trigonal ordered Na0.5Li0.5BeP [P-3m1]
functional: DFT-PBEsol
harmonic average of the effective mass of holes over crystal directions: 0.445 mₑ
GH: 42.65 GPa
Hill-averaged Young's modulus: 101.8 GPa
single-crystal elastic constant C11: 197.0 GPa
single-crystal elastic constant C12: 45.90 GPa

rhombohedral K2SrGeCl6 [R3]
functional: BLYP
remark: doubtful
harmonic average of the effective mass of holes over crystal directions: 1.451 mₑ

tetragonal ordered NaAl0.5Ga0.5Se2 [I-4]
functional: DFT-r2SCAN
harmonic average of the effective mass of holes over crystal directions: 0.595 mₑ
highest Gamma-point phonon wavenumber of the calculated cell: 368.3 1/cm
energy of mixing ΔE_mix (reference states: NaAlSe2 and NaGaSe2, both in space group I-42d): 0.629 meV/atom

Zr2S3Se [Pm]
functional: rVV10
harmonic average of the effective mass of holes over crystal directions: 0.676 mₑ
GH: 23.38 GPa
Hill-averaged Young's modulus: 58.05 GPa
Poisson's ratio (Hill): 0.241

rhombohedral Cd4PbSTe4 [R3m]
functional: DFT-PBEsol
harmonic average of the effective mass of holes over crystal directions: 0.340 mₑ

monoclinic AlGaB2Sb3As [Pm]
functional: TASK
harmonic average of the effective mass of holes over crystal directions: 0.187 mₑ

Al3As2Sb [P3m1]
functional: DFT-PBEsol
harmonic average of the effective mass of holes over crystal directions: 0.226 mₑ
GH: 35.24 GPa
Hill-averaged Young's modulus: 89.35 GPa
single-crystal elastic constant C11: 116.9 GPa
single-crystal elastic constant C12: 39.86 GPa

rhombohedral Na3Sc2AlSb3H3 [R3]
functional: r2SCAN+SOC
harmonic average of the effective mass of holes over crystal directions: 0.842 mₑ

monoclinic Mg2HgS3 [Cc]
functional: DFT-r2SCAN
remark: doubtful
harmonic average of the effective mass of holes over crystal directions: 0.724 mₑ

stannite Cu2ZnSiS4 [I-42m]
functional: DFT-PBEsol
harmonic average of the effective mass of holes over crystal directions: 0.486 mₑ
GH: 37.47 GPa
Hill-averaged Young's modulus: 98.97 GPa
single-crystal elastic constant C11: 124.0 GPa
single-crystal elastic constant C12: 76.84 GPa

rhombohedral CdSnBr6 [R-3]
functional: DFT-r2SCAN
harmonic average of the effective mass of holes over crystal directions: 0.855 mₑ

BaCdSe2O6 [R-3]
functional: DFT-PBEsol
harmonic average of the effective mass of holes over crystal directions: 2.672 mₑ
GH: 21.55 GPa
Hill-averaged Young's modulus: 57.58 GPa
single-crystal elastic constant C11: 112.0 GPa
single-crystal elastic constant C12: 57.27 GPa

Fr2NaGaClF5 [I4mm]
functional: N12
remark: doubtful
harmonic average of the effective mass of holes over crystal directions: 1.163 mₑ

tetragonal MgAlGaSnAs4 [I-4]
functional: r2SCAN+D3(BJ)
harmonic average of the effective mass of holes over crystal directions: 0.211 mₑ
energy of mixing ΔE_mix (reference states: MgGa2SnAs4 and MgAl2SnAs4, both in space group I-42m): 1.325 meV/atom

trigonal ordered HfS0.25Se1.75 [P3m1]
functional: optB88-vdW
harmonic average of the effective mass of holes over crystal directions: 0.279 mₑ

monoclinic ordered Bi2Te2.25S0.75 [Pm]
functional: rVV10
harmonic average of the effective mass of holes over crystal directions: 0.274 mₑ
highest Gamma-point phonon wavenumber of the calculated cell: 222.4 1/cm
energy of mixing ΔE_mix (reference states: Bi2S3 and Bi2Te3, both in space group Pnma): 24.78 meV/atom

In5P2As3 [Cm]
functional: DFT-r2SCAN
harmonic average of the effective mass of holes over crystal directions: 0.085 mₑ

monoclinic ScBi3Se4Cl4 [Cm]
functional: HSE06+D3(BJ)
harmonic average of the effective mass of holes over crystal directions: 1.394 mₑ
energy of mixing ΔE_mix (reference states: BiSeCl and ScSeCl, both in space group P63mc): -8.747 meV/atom

monoclinic Ba2Y2O5 [C2/m]
functional: DFT (LDA)
harmonic average of the effective mass of holes over crystal directions: 1.317 mₑ

monoclinic La4Te2Se2HF3 [Cm]
functional: DFT-r2SCAN
remark: doubtful
harmonic average of the effective mass of holes over crystal directions: 0.591 mₑ

monoclinic InGaSe3 [Cc]
functional: DFT-PBEsol
remark: doubtful
harmonic average of the effective mass of holes over crystal directions: 0.295 mₑ

orthorhombic RbLi2Sb [Amm2]
functional: DFT (LDA)
remark: doubtful
harmonic average of the effective mass of holes over crystal directions: 0.425 mₑ

monoclinic Rb2SnCd2Te4 [C2/m]
functional: DFT-PBEsol
harmonic average of the effective mass of holes over crystal directions: 0.658 mₑ
GH: 11.83 GPa
Hill-averaged Young's modulus: 29.91 GPa
Poisson's ratio (Hill): 0.265
aggregate compressional wave velocity VP: 2.621 km s⁻¹

hexagonal KGaSi [P63/mmc]
functional: mBEEF
harmonic average of the effective mass of holes over crystal directions: 0.178 mₑ

rhombohedral MgPdO3 [R-3]
functional: DFT-r2SCAN
remark: doubtful
harmonic average of the effective mass of holes over crystal directions: 3.044 mₑ

rhombohedral Na2YInI6 [R3]
functional: DFT-r2SCAN
remark: doubtful
harmonic average of the effective mass of holes over crystal directions: 3.380 mₑ

orthorhombic CsAuZnTe2 [Cmme]
functional: BEEF-vdW
harmonic average of the effective mass of holes over crystal directions: 0.626 mₑ

Cs2H6GeO6 [R-3]
functional: optPBE-vdW
remark: doubtful
harmonic average of the effective mass of holes over crystal directions: 6.289 mₑ

SrAg2SiS3Se [P1]
functional: TASK
harmonic average of the effective mass of holes over crystal directions: 0.403 mₑ

GaB3PAs3 [Cm]
functional: SCAN+rVV10
harmonic average of the effective mass of holes over crystal directions: 0.235 mₑ

rhombohedral RbLaIn2Cl6 [R3]
functional: DFT-PBEsol
harmonic average of the effective mass of holes over crystal directions: 1.712 mₑ
GH: 2.85 GPa
Hill-averaged Young's modulus: 7.96 GPa
single-crystal elastic constant C11: 22.57 GPa
single-crystal elastic constant C12: 18.48 GPa
single-crystal elastic constant C13: 10.28 GPa

MgZnCuInS4 [I-4]
functional: DFT-r2SCAN
harmonic average of the effective mass of holes over crystal directions: 0.620 mₑ
highest Gamma-point phonon wavenumber of the calculated cell: 352.8 1/cm
energy of mixing ΔE_mix (reference states: Mg2CuInS4 and Zn2CuInS4, both in space group I-42m): 1.206 meV/atom